Sc$_{2}$YN$_{3}$ (001) surface (Cmcm), 7.0 Å film | B3LYP | electron affinity: 2.12 eV
orthorhombic GeS, 2D form, 1 layer | r2SCAN (remark: doubtful: it includes the strain energy of another functional's geometry) | formation energy: -0.22 eV/atom
HfSn$_{2}$GeSi$_{2}$N$_{8}$ (Pm) | LDA | computed widest gap near the Fermi level: 1.630 eV | computed gap between filled and empty levels: 1.630 eV
In$_{5}$P$_{4}$As (Cm), Ge$_{P}$ defect (site 3 of 4), 1 in 12 | rev-vdW-DF2 | computed gap between filled and empty levels: 0.000 eV
ε-TaN (10-10) surface (P-62m), 12.0 Å film | MACE-MPA-0 (machine-learned potential) | surface energy: 1.73 J/m2
Ru$_{2}$GeSi (P2$_{1}$) | PBE | lattice constant a: 4.807 Å | lattice constant b: 4.816 Å | lattice constant c: 4.825 Å
In (R-3m), V$_{In}^{×}$ defect, 27-atom cell | r2SCAN | density of states within about 0.4 eV of the Fermi level: 0.432 states/eV per atom
Ga$_{2}$In$_{3}$P$_{4}$As (Cm) | PBE | lattice constant a: 7.132 Å | lattice constant b: 4.120 Å | lattice constant c: 17.06 Å
In$_{3}$YN$_{4}$ (Pm-3m) | rev-vdW-DF2 | volume: 13.6 Å³/atom
Ta$_{2}$AgLiTe$_{6}$ (010) surface (C2/m), 5.5 Å film | PBE | electron affinity: 4.34 eV
GaLiNa$_{2}$As$_{2}$ (Cmce), V$_{As}^{×}$ defect (site 2 of 2), 24-atom cell | PW91 (remark: doubtful) | net spin moment of the cell: 0.333 μB | largest spin moment on one atom: 0.032 μB
Na3As-type Na$_{3}$Sb (10-10) surface, 9.3 Å film | PBE | mean distance to the nearest neighbour: 2.985 Å | distance between the film's outermost nuclei: 7.606 Å | shortest distance between two atoms: 2.890 Å
Ag (110) surface (Fm-3m), 8.6 Å film | PBEsol | mean distance to the nearest neighbour: 2.805 Å | distance between the film's outermost nuclei: 7.008 Å | shortest distance between two atoms: 2.804 Å
ZrN (10-10) surface (P6$_{3}$/mmc), 11.0 Å film | PBEsol | mean distance to the nearest neighbour: 2.234 Å | distance between the film's outermost nuclei: 9.607 Å | shortest distance between two atoms: 2.189 Å
RuTiO$_{4}$ (Cmmm) | PBEsol | volume: 10.4 Å³/atom
Ga$_{12}$SbTe$_{8}$Se$_{3}$ (P31m), middle pair | PBE+D3 (remark: doubtful: it includes the strain energy of another functional's geometry) | interaction energy of the pair (negative for attraction): 0.074 eV
Ti$_{3}$Zr$_{2}$HfN$_{6}$ (100) surface (C2/m), 9.3 Å film | PBEsol | work function: 3.00 eV
WMoN2 (P3m1), (11-20) surface, 4.4 Å film | PBEsol | work function: 3.72 eV
In$_{2}$CuLiTe$_{4}$ (I-4), V$_{Li}^{×}$ defect, under +2% of biaxial strain in the (001) plane, 32-atom cell, from the pure elements | PBE+D4 (remark: doubtful: it includes the strain energy of another functional's geometry) | formation energy: 1.93 eV
Si$_{7}$Sb (Amm2), middle pair | r2SCAN | interaction energy of the pair (negative for attraction): 0.166 eV
LaIrGe3 (I4mm), (100) surface, 8.9 Å film | PBEsol | work function: 4.19 eV
GeLuScTiO$_{6}$ (R3), Hf$_{Lu}$ defect, 1 in 4 | PBEsol | computed widest gap near the Fermi level: 1.681 eV | computed gap between filled and empty levels: 0.000 eV
Si$_{2}$GeSn (11-20) surface (P3m1), 6.1 Å film, hydrogen-capped | r2SCAN | computed band gap: 2.28 eV
Ga$_{4}$PAs$_{3}$ (010) surface (Cm), 6.0 Å film | HSE06@PBE | ionization potential: 5.48 eV